First-principles data

formula	functional	remark	standard deviation over sites of the Fermi level, counted upwards from the conduction band minimum, at which the ion takes two electrons and parts into a neutral O vacancy and a distant ion (charge +1) [eV]
Cl_O in amorphous In-Ga-Zn-O (In:Ga:Zn = 1:1:2)	DD-PBE0	a learned potential made the glass; not checked against measurements; the sites that gave a value needn't be typical	0.24
F on O's site in amorphous In-Ga-Zn oxide (In:Ga:Zn = 2:1:1)	r2SCAN	a learned potential made the glass; not checked against measurements	0.10
O-site Cl dopant in low-density a-InGaZnO$_4$ (5.24 g/cc)	HISS	a learned potential made the glass; not checked against measurements	0.26
F_O in amorphous In-Ga-Zn-O (In:Ga:Zn = 3:1:1)	HSE06 (relaxed in HSE06)	a learned potential made the glass; not checked against measurements; the sites that gave a value needn't be typical; some of the neutral vacancies are shallow in r2SCAN, and may ionise in a larger cell	0.30